Task: estimate the HSE06 (VASP, on relaxed structures) result for Si hopping along O-Si⁴⁺-O at a Si(111)/SiO2 interface, model A (around 29: Si-O-Si 148° and 131°) at +5.0% strain.
Answer: formation energy relative to the atom in crystalline Si 2.04 eV and migration barrier 2.92 eV